First-principles data

Task: estimate the r2SCAN result for Ti2AlC MAX phase.
Answer: formation energy E_f of the most favorable swap defect between two different elements 3.07 eV